Calculated properties

Crystal & Symmetry & System & Functional & Remark & ΔE$_{sub}$ [eV] \\
\hline
Ti$_{4}$Mg$_{2}$CN & P-3m1 & P$_{C}$, 1 in 4 & PBEsol & - & 0.60 \\
Y2Cu4GaAl3 & P-4m2 & Ge substituting for Ga, 1 in 4 & PBEsol & - & -0.15 \\
Ti3NiGe2Si2 & Pm & Ag substituting for Ni, 1 in 4 & OFR2 & doubtful: it includes the strain energy of another functional's geometry & 1.42 \\
Sc3In2AlN6 & P-3m1 & P substituting for N (site 3 of 3), 1 in 18 & PBEsol & - & 2.49 \\
Hg$_{3}$SSe$_{2}$ & Cm & Zn$_{Hg}$ (next to 1 S and 3 Se), 1 in 18 & PET-MAD-S 1.6 (machine-learned potential) & - & -1.21 \\
AgZrPO5 & C2/c & As substituting for P, 1 in 4 & PBEsol & - & 3.85 \\
NbTa$_{2}$CN$_{2}$ & P3m1 & P$_{N}$ (next to 6 Ta), 1 in 8 & optB86b-vdW & doubtful: it includes the strain energy of another functional's geometry & 2.93 \\
NbSi$_{3}$C$_{4}$ & Pm & Ge$_{C}$ (site 1 of 8), 1 in 16 & HSE06 & doubtful: it includes the strain energy of another functional's geometry & 3.42 \\
Zn$_{2}$Pd$_{3}$Hf$_{3}$ & P6$_{3}$/mcm & In$_{Zn}$, 1 in 8 & HSE06 & - & -0.13 \\
ZnFr$_{2}$Te$_{2}$ & C2/c & Bi$_{Te}$, 1 in 12 & PBEsol & - & 2.12 \\
ordered Rb$_{1.5}$Na$_{0.5}$WO$_{4}$ & P-3m1 & Cl$_{O}$ (2-fold site), 1 in 24 & PBEsol & - & 3.02 \\
A15 V$_{3}$Ge & - & Cu$_{V}$, 1 in 24 & HSE06 & - & 0.66 \\